Compound	Symmetry	Method	Theoretical band-gap energy [eV]
Ba2Ti4O9F2	C2/m	HSE	4.11
LiBiOS	Pca21	HSE	1.39